Simulation summary

According to r2SCAN meta-GGA, Mn3Fe9C4 (P1) has a N(E_F) of 0.38 per eV per atom.